Simulation summary

Ba3Sb2P4 in P2_1/c
functional: r2SCAN
formation energy: -0.90 eV per atom

Cm2ZrO5 in C2/c
functional: r2SCAN
formation energy: -3.58 eV per atom

mercury bismuth phosphide Hg3Bi2P4 in C2/m
functional: r2SCAN+rVV10
formation energy: 0.13 eV per atom

cobalt zirconium selenide Co2ZrSe3 in P2_1/m
functional: r2SCAN+rVV10
formation energy: -0.80 eV per atom

nickel tin telluride NiSnTe3 in Cm
functional: r2SCAN+rVV10
formation energy: -0.24 eV per atom

Be4As2S in P4_2/nmc
functional: r2SCAN+rVV10
formation energy: -0.45 eV per atom

strontium lanthanum germanide SrLaGe3 in I-42d
functional: r2SCAN
formation energy: -0.74 eV per atom

CaSeO3 in R3c
functional: r2SCAN
formation energy: -1.96 eV per atom

Eu-Nb-V compound EuNb2V2 in P-3m1
functional: r2SCAN
formation energy: 0.10 eV per atom

YPdSbO5 in Pbam, spin polarization neglected
functional: r2SCAN
formation energy: -1.96 eV per atom

nickel cobalt scandium fluoride NiCoScF7 in P2_12_12
functional: r2SCAN+U
formation energy: -3.09 eV per atom

CaYCuO3 in P21/m
functional: r2SCAN
formation energy: -2.79 eV per atom

FeSnSe2O6 in P2_1/c
functional: r2SCAN+U+rVV10
formation energy: -1.26 eV per atom

niobium chromium aluminum carbide NbCr2AlC2 in P6_3/mmc
functional: r2SCAN
formation energy: -0.30 eV per atom

niobium boride Nb2B in I4/mcm
functional: r2SCAN
formation energy: -0.50 eV per atom

silver scandium zirconium telluride Ag3ScZrTe5 in P2_1/m
functional: r2SCAN+rVV10
formation energy: -0.69 eV per atom

NbP in I41md
functional: r2SCAN
formation energy: -1.11 eV per atom

Hf-Ru-Cu compound HfRu5Cu2 in Pma2
functional: r2SCAN
formation energy: -0.14 eV per atom

MgFe2O4 in Fd-3m
functional: r2SCAN
formation energy: -2.00 eV per atom
experiment: formation enthalpy -1430 kJ/mol (magnesioferrite, cubic, 298 K)

titanium ruthenium oxide TiRuO4 in P2_1/c
functional: r2SCAN
formation energy: -2.21 eV per atom

cobalt aluminum silicide CoAl2Si in Pna2_1
functional: r2SCAN
formation energy: -0.29 eV per atom

gold ruthenium telluride Au2RuTe3 in C2/c, spin polarization neglected
functional: r2SCAN+rVV10
formation energy: -0.16 eV per atom

cubic double perovskite Ba2BiSbO6
functional: r2SCAN
formation energy: -2.23 eV per atom

beryllium tungsten nitride BeWN2 in P6_3mc
functional: r2SCAN
formation energy: -0.91 eV per atom